Computed values

Compound  Symmetry  Functional  Incompressibility [GPa]
tetragonal MgN2Sn  I-42d  PBEsol  128
rhombohedral BiF6K3  R3  vdW-DF-cx  34
hexagonal GaGeNi2  P63/mmc  PBEsol  155
rhombohedral CdS3Se2Zn4  R3m  PET-OMAD-S (machine-learned potential)  66
rhombohedral MgS3Se2Zn4  R3m  PET-OMAD-S (machine-learned potential)  66
BaCaCd2Ag2  P-3m1  PBEsol  39
trigonal C2Hf3In2Zr  P3m1  MACE-MPA-0 (machine-learned potential)  134
tetragonal BaCu2InSn  I-4m2  PBEsol  60